Computed values

Crystal; Space group; System; Functional; Remark; Lattice thermal conductivity at 300 K (with only the defect's force-constant change) [W/(m K)]
3C-SiC; F-43m; Ca on C's site, charge +2, Ca relaxed off the site, no free-carrier scattering, 1e20 defects/cm³; r²SCAN + T-matrix and Boltzmann transport; "this method missed its lab check on dopants that give free carriers; the defect's scattering is probably a little low; may not be converged in the phonon mesh"; 205